When wurtzite AlN with Ca on 4.17% of the cation sites and Ge on 4.17% of the cation sites (stress-free, one quasi-random Al44Ca2Ge2N48 cell, uniform polarization reversal through the layered hexagonal structure) is calculated with r²SCAN+rVV10 (remark: not checked against measurements), the ΔEsw (switching barrier) is 246.4 meV per formula unit, the energy of the switched state relative to the initial state, with the dopant sites unchanged is 3.0 meV per formula unit and the half the switched polarization along c is 132.9 μC/cm². We ran ωB97M-V//r²SCAN+rVV10 on SiMe3Cl adsorbed on hydroxylated α-Al2O3(1-102), with 4.1 terminal OH and 4.1 bridging OH per nm² (coverage 0.82 per nm², intact) (remark: not checked against measurements; at best metastable, as a reacted form is lower in r2SCAN+rVV10) and found that its adsorbate binding energy Eb (more negative = stronger binding) is -0.62 eV. When Mg(Si)–H(i) in alpha-quartz SiO2 (in its lowest form at each charge) is calculated with DD-r²SCAN (remark: not checked against measurements), the lowest principal value of the force dipole tensor at defect charge q = -1, Fermi level at the top of the valence band (positive when it dilates the crystal) is 0.1 eV, the intermediate principal value of the elastic dipole tensor (positive = expansive) for charge state -1, Fermi level at the VBM is 2.3 eV and the largest principal value of the elastic dipole tensor in charge state -1 with the Fermi level at the VBM (positive for lattice expansion) is 9.5 eV. We ran HSE06 on r²SCAN+rVV10 geometries on antipolar orthorhombic Pbca HfO2 with cation fractions of 6.25% aluminum and 6.25% tantalum (clamped to the polar phase's (001) plane at 0% biaxial strain, in its own lowest orientation, one quasi-random Hf28Al2Ta2O64 cell) (remark: not checked against measurements) and found that its calculated band gap Eg (counting any defect levels) is 5.31 eV. We ran PBEsol on HSE06 geometries on Al(Hf)–Si(Hf) in monoclinic HfO2 (space group P2_1/c, #14) (charge 0, spin 1/2, about C1 symmetry, nucleus: Hf with 7 O at 2.03 to 2.32 Å, 2.14 Å from the atom with the most spin) (remark: a lower, rearranged state exists) and found that its net spin within the atom's Voronoi cell is -0.003 electrons. We ran r²SCAN+rVV10 on the band of the antisymmetric Ge-Si stretch of SiH bonded to two Ge and Si (mixed with the motion of the slab's own bonds; one mode per cell) at the reacting site after the step SiH2* → SiH* + H* (bridging neighbouring atoms of two dimers in one row (Ge and Ge)) on otherwise unpassivated Si(001)-2×1 surface (2.4 nm² cell) (remark: the product may have lower forms) and found that its harmonic frequency is 350 1/cm and its harmonic frequency with H replaced by D is 339 1/cm. When the aqueous cleavage of the Ge-F bond of Ge(OH)3-F by F⁻ (3 further explicit waters, etchant at 1 mol/L, associative path) is calculated with ωB97M-V/SMD//B3LYP-D4 (remark: this method missed its lab check), the Δ‡G at 25 °C (greatest increase from the reactants or any preceding local minimum) is 37.0 kJ/mol and the log10 of the reaction rate per bond in 1/s from the Eyring equation at 25 °C with 1 M etchant is 6.3. We ran ωB97X-D3(BJ) on gaseous AlMe2(PH3)⁻ (singlet, in loosely held pieces, anion of: dimethyl(phosphine)aluminium) and found that its smallest Al–C separation is 2.044 angstrom and its Al–P distance is 4.772 angstrom. When NH2/H-terminated GaN(10-10) (NH2 on every top Ga, H on every top N) with 6.1 HF nm⁻² adsorbed (0.99 nm² cell) is calculated with r²SCAN+rVV10, the Q_Bader (mean) of added F bound to 1 Ga is -0.78 e and the average F-Ga distance for added F with 1 bonded Ga neighbors is 1.837 angstrom. We ran DFT-HSE06 on an N vacancy with added S near the interface of SiO2 on the polar faces of GaN (1.3 Å into the GaN from interface 1, the Ga face, (0001), of GaN against SiO2) (remark: one site in one model) and found that its total spin magnetisation in charge state 0 is 1 μ_B, its shortest interatomic distance from the S atom to a bonded neighbour, Ga, charge state 0 is 2.265 angstrom, its IAO-based partial atomic charge on S at total charge 0 is -0.14 e and its largest atomic Hirshfeld spin population, on Ga, charge state 0 is 0.55 μ_B. We ran HSE06 on r²SCAN geometries on a Ga atom (bonded to 4 O; 3.56 Å from the defect) at an O vacancy (charge 0; the missing O was bonded to 1 In and 2 Ga; nearest metals Ga at 1.3 Å, Ga at 1.8 Å, In at 2.4 Å, Ga at 3.3 Å and Ga at 3.6 Å) in amorphous In-Ga-O with In:Ga = 1:5 (remark: such values missed their lab check; a learned potential made the glass) and found that its C_Q(⁷¹Ga) is -23.6 MHz. We ran DD-PBE0 on HSE06 geometries on a Pt(i) center in ZB GaAs (charge +1, spin 1/2, about C1 symmetry, nucleus: Ga with 4 As at 2.44 to 2.46 Å, 2.44 Å from the atom with the most spin) and found that its net spin within the atom's Voronoi cell is 0.001 electrons.